Calculated properties

Ca4BiAsN (Cmcm); r2SCAN+rVV10; Bi 6s orbital occupancy per atom: 1.8; occupied Bi 6s band center relative to the Fermi level: -9.79 eV; Bi 6p orbital occupancy per atom: 4.7; occupied Bi 6p band center relative to the Fermi level: -1.07 eV; As 4s orbital occupancy per atom: 1.8; occupied As 4s band center relative to the Fermi level: -9.15 eV
Ca2MgPt2Ga3 (Cm); DFT (r2SCAN); Pt 5d orbital occupancy per atom: 9.2; occupied Pt 5d band center relative to the Fermi level: -3.60 eV; Ga 4s orbital occupancy per atom: 1.4; occupied Ga 4s band center relative to the Fermi level: -6.34 eV; Ga 4p orbital occupancy per atom: 2.6; occupied Ga 4p band center relative to the Fermi level: -2.79 eV
C5H9N3O (P2_1/c); r2SCAN+rVV10; C 2p orbital occupancy per atom: 2.7; occupied C 2p band center relative to the valence band maximum: -5.46 eV; H 1s orbital occupancy per atom: 0.6; occupied H 1s band center relative to the valence band maximum: -6.43 eV; O 2p orbital occupancy per atom: 4.8; occupied O 2p band center relative to the valence band maximum: -4.03 eV
Nb4GaSi (P4/mcc); DFT (r2SCAN); Nb 4d orbital occupancy per atom: 4.2; occupied Nb 4d band center relative to the Fermi level: -2.13 eV; Ga 4s orbital occupancy per atom: 1.0; occupied Ga 4s band center relative to the Fermi level: -7.25 eV; Ga 4p orbital occupancy per atom: 2.3; occupied Ga 4p band center relative to the Fermi level: -3.01 eV
Ca2Cd2As3 (C2/m); DFT (r2SCAN); Cd 4d orbital occupancy per atom: 10; occupied Cd 4d band center relative to the valence band maximum: -9.16 eV; As 4s orbital occupancy per atom: 1.8; occupied As 4s band center relative to the valence band maximum: -10.77 eV; As 4p orbital occupancy per atom: 4.6; occupied As 4p band center relative to the valence band maximum: -2.54 eV
MnInZrSe3 (Cmcm); DFT (r2SCAN); Mn 3d orbital occupancy per atom: 5.5; occupied Mn 3d band center relative to the Fermi level: -3.46 eV; In 5s orbital occupancy per atom: 1.9; occupied In 5s band center relative to the Fermi level: -4.21 eV; In 5p orbital occupancy per atom: 1.0; Zr 4d orbital occupancy per atom: 2.9
Ba2Pd4BiAs3 (P-4m2); DFT (r2SCAN); Bi 6p orbital occupancy per atom: 3.4; occupied Bi 6p band center relative to the Fermi level: -3.25 eV; As 4s orbital occupancy per atom: 1.7; occupied As 4s band center relative to the Fermi level: -11.02 eV; As 4p orbital occupancy per atom: 3.9; occupied As 4p band center relative to the Fermi level: -3.18 eV
ZnSn(SO4)3 (R3c); DFT (r2SCAN); Zn 3d orbital occupancy per atom: 10; occupied Zn 3d band center relative to the valence band maximum: -3.29 eV; Sn 5s orbital occupancy per atom: 0.6; occupied Sn 5s band center relative to the valence band maximum: -9.33 eV; Sn 5p orbital occupancy per atom: 1.0; occupied Sn 5p band center relative to the valence band maximum: -7.01 eV
Rh5PtZn6 (Cmmm); DFT (r2SCAN); Rh 4d orbital occupancy per atom: 8.7; occupied Rh 4d band center relative to the Fermi level: -1.92 eV; Pt 5d orbital occupancy per atom: 9.3; occupied Pt 5d band center relative to the Fermi level: -3.21 eV; Zn 3d orbital occupancy per atom: 10; occupied Zn 3d band center relative to the Fermi level: -6.76 eV
Ce2ReC2 (Pnma); DFT (r2SCAN); C 2p orbital occupancy per atom: 3.1; occupied C 2p band center relative to the Fermi level: -3.26 eV
BaYbPBr (R3m); r2SCAN+rVV10; Ba 5p orbital occupancy per atom: 5.9; occupied Ba 5p band center relative to the Fermi level: -14.19 eV; Yb 5d orbital occupancy per atom: 1.5; Yb 4f orbital occupancy per atom: 13.6; occupied Yb 4f band center relative to the Fermi level: -0.16 eV; P 3p orbital occupancy per atom: 4.4
Y5Ir2Ge (I4/mcm); DFT (r2SCAN); Y 4d orbital occupancy per atom: 2.0; occupied Y 4d band center relative to the Fermi level: -2.16 eV; Ir 5d orbital occupancy per atom: 8.1; occupied Ir 5d band center relative to the Fermi level: -2.71 eV; Ge 4s orbital occupancy per atom: 1.4; occupied Ge 4s band center relative to the Fermi level: -8.33 eV
Sc5HfZr2 (Pbam); DFT (r2SCAN); Sc 3d orbital occupancy per atom: 1.8; occupied Sc 3d band center relative to the Fermi level: -0.97 eV; Hf 5d orbital occupancy per atom: 3.2; occupied Hf 5d band center relative to the Fermi level: -1.15 eV; Zr 4d orbital occupancy per atom: 3.3; occupied Zr 4d band center relative to the Fermi level: -1.02 eV
Sr2Ag3InGe4 (P-4m2); DFT (r2SCAN); Ag 4d orbital occupancy per atom: 9.8; occupied Ag 4d band center relative to the Fermi level: -5.26 eV; In 5s orbital occupancy per atom: 1.1; occupied In 5s band center relative to the Fermi level: -6.38 eV; In 5p orbital occupancy per atom: 2.1; occupied In 5p band center relative to the Fermi level: -4.12 eV
tantalum triselenide (P2_1/m); r2SCAN+rVV10; Ta 5d orbital occupancy per atom: 3.8; Se 4p orbital occupancy per atom: 4.3; occupied Se 4p band center relative to the Fermi level: -4.15 eV
RbLiBrCl (Cmcm); r2SCAN+rVV10; Rb 4p orbital occupancy per atom: 6.0; occupied Rb 4p band center relative to the valence band maximum: -8.72 eV; Br 4p orbital occupancy per atom: 5.8; occupied Br 4p band center relative to the valence band maximum: -0.71 eV; Cl 3p orbital occupancy per atom: 5.8; occupied Cl 3p band center relative to the valence band maximum: -1.33 eV
Zr3Al3N (Fd-3m); DFT (r2SCAN); Zr 4d orbital occupancy per atom: 2.9; occupied Zr 4d band center relative to the Fermi level: -2.13 eV; Al 3p orbital occupancy per atom: 2.3; occupied Al 3p band center relative to the Fermi level: -3.47 eV; N 2p orbital occupancy per atom: 4.1; occupied N 2p band center relative to the Fermi level: -4.54 eV
BaIr2Zn2 (I4/mmm); DFT (r2SCAN); Ba 5p orbital occupancy per atom: 6.0; occupied Ba 5p band center relative to the Fermi level: -12.72 eV; Ir 5d orbital occupancy per atom: 8.4; occupied Ir 5d band center relative to the Fermi level: -2.21 eV; Zn 3d orbital occupancy per atom: 10; occupied Zn 3d band center relative to the Fermi level: -6.86 eV
Pb5MnS6 (C2/m); r2SCAN+rVV10; Pb 6s orbital occupancy per atom: 1.9; occupied Pb 6s band center relative to the valence band maximum: -7.17 eV; Pb 6p orbital occupancy per atom: 1.5; Mn 3d orbital occupancy per atom: 5.3; occupied Mn 3d band center relative to the valence band maximum: -2.81 eV; S 3p orbital occupancy per atom: 4.7
LaNi4In6 (I-42m); DFT (r2SCAN); La 5d orbital occupancy per atom: 2.4; occupied La 5d band center relative to the Fermi level: -2.43 eV; La 4f orbital occupancy per atom: 0.2; occupied La 4f band center relative to the Fermi level: -1.41 eV; Ni 3d orbital occupancy per atom: 8.9; occupied Ni 3d band center relative to the Fermi level: -1.76 eV
Ir9In5B4 (P-62m); DFT (r2SCAN); Ir 5d orbital occupancy per atom: 7.9; occupied Ir 5d band center relative to the Fermi level: -3.11 eV; In 5s orbital occupancy per atom: 1.2; occupied In 5s band center relative to the Fermi level: -5.84 eV; In 5p orbital occupancy per atom: 1.9; occupied In 5p band center relative to the Fermi level: -3.71 eV
Fr2AuI7 (I4/mmm); r2SCAN+rVV10; Au 5d orbital occupancy per atom: 9.5; occupied Au 5d band center relative to the valence band maximum: -4.13 eV; I 5p orbital occupancy per atom: 5.3; occupied I 5p band center relative to the valence band maximum: -1.70 eV
BaCuScTe2Se (Cmcm); r2SCAN+rVV10; Ba 5p orbital occupancy per atom: 6.0; occupied Ba 5p band center relative to the valence band maximum: -13.61 eV; Cu 3d orbital occupancy per atom: 9.8; occupied Cu 3d band center relative to the valence band maximum: -2.30 eV; Sc 3d orbital occupancy per atom: 1.7; occupied Sc 3d band center relative to the valence band maximum: -2.71 eV
La2Pd4ZnAl3 (P-4m2); DFT (r2SCAN); Zn 3d orbital occupancy per atom: 10; occupied Zn 3d band center relative to the Fermi level: -7.38 eV; Al 3p orbital occupancy per atom: 2.1; occupied Al 3p band center relative to the Fermi level: -2.57 eV
Cr4Zr3NbF24 (Pm); r2SCAN+U; Cr 3d orbital occupancy per atom: 4.2; occupied Cr 3d band center relative to the valence band maximum: -2.02 eV; Zr 4d orbital occupancy per atom: 1.5; occupied Zr 4d band center relative to the valence band maximum: -7.60 eV; Nb 4d orbital occupancy per atom: 2.5; occupied Nb 4d band center relative to the valence band maximum: -5.46 eV
Rb2NaScSb2 (Ibam); r2SCAN+rVV10; Sb 5p orbital occupancy per atom: 4.5; occupied Sb 5p band center relative to the valence band maximum: -1.18 eV
YbIn2 (P6_3/mmc); DFT (r2SCAN); Yb 5d orbital occupancy per atom: 1.8; occupied Yb 5d band center relative to the Fermi level: -3.33 eV; Yb 4f orbital occupancy per atom: 13.8; occupied Yb 4f band center relative to the Fermi level: -0.30 eV; In 5s orbital occupancy per atom: 0.9; occupied In 5s band center relative to the Fermi level: -6.29 eV
SrAg2In (P6_3/mmc); DFT (r2SCAN); Ag 4d orbital occupancy per atom: 9.8; occupied Ag 4d band center relative to the Fermi level: -5.11 eV; In 5s orbital occupancy per atom: 1.5; occupied In 5s band center relative to the Fermi level: -5.77 eV; In 5p orbital occupancy per atom: 3.0; occupied In 5p band center relative to the Fermi level: -2.09 eV
Mg30ZnSnO32 (P4/mmm); DFT (r2SCAN); O 2p orbital occupancy per atom: 5.5; occupied O 2p band center relative to the valence band maximum: -5.12 eV
YbAcON (Pca2_1); DFT (r2SCAN); Ac 5f orbital occupancy per atom: 0.3; occupied Ac 5f band center relative to the valence band maximum: -3.18 eV; O 2p orbital occupancy per atom: 4.8; occupied O 2p band center relative to the valence band maximum: -5.19 eV; N 2p orbital occupancy per atom: 3.9; occupied N 2p band center relative to the valence band maximum: -2.88 eV
PtZn4 (Im-3m); DFT (r2SCAN); Pt 5d orbital occupancy per atom: 9.4; occupied Pt 5d band center relative to the Fermi level: -3.95 eV; Zn 3d orbital occupancy per atom: 10; occupied Zn 3d band center relative to the Fermi level: -7.23 eV
Ba6Gd2W3O18 (R-3m); DFT (r2SCAN); Ba 5p orbital occupancy per atom: 5.9; occupied Ba 5p band center relative to the valence band maximum: -10.87 eV; Gd 5d orbital occupancy per atom: 1.4; occupied Gd 5d band center relative to the valence band maximum: -2.61 eV; Gd 4f orbital occupancy per atom: 7.1; occupied Gd 4f band center relative to the valence band maximum: -1.84 eV